First-principles data

Task: estimate the r²SCAN result for ScAuGa$_{2}$ intermetallic (space group Cmcm).
Answer: Ga–Ga nearest-neighbor distance 2.49 Å, nearest-neighbour Au–Ga distance 2.62 Å and nearest-neighbour Sc–Au distance 2.90 Å

Q: What does r²SCAN give for TmAl$_{3}$C$_{3}$ (thulium aluminum carbide) (space group P6$_{3}$/mmc)?
A: The nearest-neighbour Al–C distance is 1.96 Å and the nearest-neighbour Tm–C distance is 2.51 Å.

Task: estimate the r²SCAN result for LaFeNi$_{2}$ intermetallic (space group P6$_{3}$/mmc).
Answer: nearest-neighbour Fe–Ni distance 2.40 Å and nearest-neighbour La–Ni distance 2.82 Å

Task: estimate the r²SCAN result for MnAu5Ga (space group Cmcm).
Answer: nearest-neighbour Au–Ga distance 2.45 Å and nearest-neighbour Mn–Au distance 2.75 Å

Q: What does r²SCAN give for BeO (space group Pm-3n)?
A: The nearest-neighbour Be–O distance is 1.64 Å.

Q: What does r²SCAN give for Zr$_{3}$NiRh$_{2}$ intermetallic (space group Cmmm)?
A: The nearest-neighbour Zr–Ni distance is 2.77 Å and the nearest-neighbour Zr–Rh distance is 2.82 Å.

Q: What does r²SCAN give for Li$_{3}$CuH$_{4}$ (lithium copper hydride) (space group Pmn2$_{1}$)?
A: The nearest-neighbour Cu–H distance is 1.62 Å and the nearest-neighbour Li–H distance is 1.80 Å.

Task: estimate the r²SCAN result for V$_{5}$Mo$_{4}$Pd intermetallic (space group P4/mmm).
Answer: nearest-neighbour V–Mo distance 2.60 Å and nearest-neighbour V–Pd distance 2.71 Å

Q: What does r²SCAN give for TiPdGe (titanium palladium germanide) (space group P6$_{3}$mc)?
A: The nearest-neighbour Pd–Ge distance is 2.49 Å and the nearest-neighbour Ti–Pd distance is 2.69 Å.

Q: What does r²SCAN give for Zr3Co8Ga (space group P3m1)?
A: The Co–Co nearest-neighbor distance is 2.38 Å, the nearest-neighbour Zr–Co distance is 2.76 Å and the nearest-neighbour Co–Ga distance is 2.80 Å.

Task: estimate the r²SCAN result for Y$_{2}$PdPtIn$_{4}$ intermetallic (space group Amm2).
Answer: nearest-neighbour Pd–In distance 2.74 Å, nearest-neighbour Pt–In distance 2.76 Å, nearest-neighbour Y–Pd distance 2.99 Å and nearest-neighbour Y–Pt distance 3.01 Å

Task: estimate the r2SCAN+U result for ClCu$_{6}$IrO$_{8}$ (space group Fm$\bar{3}$m).
Answer: nearest-neighbour Cu–O distance 1.92 Å, nearest-neighbour Ir–O distance 2.11 Å and nearest-neighbour Cu–Cl distance 3.20 Å